Calculated properties

Co4RuGa5 (P4/mmm) by DFT-r2SCAN -> mean Bader charge (Co) -0.31 e, mean Bader charge (Ru) -0.62 e, mean Bader charge (Ga) 0.37 e
SrAg3Se3 (R-3) by r2SCAN+rVV10 -> field gradient Vzz (Se) 2.59 ×10²¹ V/m², field gradient's asymmetry (Se) 0.72
BaNb5O13 (Pbcm) by DFT-r2SCAN -> states at the Fermi level 0.12 per eV per atom
YbGeF7 (P2_1) by DFT-r2SCAN -> sizes of spin moments (with spin-orbit coupling, Yb) 0.89 μB, net spin moment (with spin-orbit coupling) 0.91 μB per formula unit
K2Sc2SnSe6 (C2/m) by r2SCAN + spin-orbit coupling -> valence spin splitting 0.00 meV, valence spin splitting coefficient α 0.00 eV Å, conduction spin splitting 0.00 meV, conduction spin splitting coefficient α 0.00 eV Å
ZnMnSe2 (P3m1) by DFT-r2SCAN -> electrons per atom (filled shells, Zn 3d) 10, band centre from the valence band top (filled shells, Zn 3d) -6.51 eV, electrons per atom (filled shells, Mn 3d) 5.3, band centre from the valence band top (filled shells, Mn 3d) -2.51 eV, electrons per atom (filled shells, Se 4p) 5.1, band centre from the valence band top (filled shells, Se 4p) -2.55 eV
Zr3Au4Sn4 (I-42m) by DFT-r2SCAN -> distance to the next valence band 0.40 eV
Cd2ScSbO6 (R3) by DFT-r2SCAN -> hole mass (in the ab plane) 2.4 m_e, hole mass (along c) 3.2 m_e
Mo2Fe3Si (P6_3/mmc) by DFT-r2SCAN -> field gradient Vzz (Mo) -4.56 ×10²¹ V/m², field gradient's asymmetry (Mo) 0.00, quadrupole coupling size (Mo) 2.43 MHz, highest NQR line (Mo) 0.728 MHz, field gradient Vzz (Fe) -4.30 ×10²¹ V/m², field gradient's asymmetry (Fe) 0.65
Cd2PuO5 (Cmcm) by r2SCAN+U -> electrons per atom (filled shells, O 2p) 4.8, band centre from the valence band top (filled shells, O 2p) -2.48 eV
LaMg4Ni (Pmma) by DFT-r2SCAN -> width of hyperbolic range 0.00 eV, mean interband ε2 from 800 to 2500 nm 38
Na2Ag2PuTe4 (C2/m) by r2SCAN+rVV10 -> states at the Fermi level 0.30 per eV per atom